Computed values

We ran r²SCAN+rVV10 on the ligand transfer F* + SiHCl(CH3)2 → Cl* + SiHF(CH3)2, which hands Cl to a top Li atom (originally bonded to 5 F) on (100) surface of LiF (1.18 nm² cell) (remark: the product has a lower form) and found that its length of the new Cl-Li bond in the product is 2.31 Å.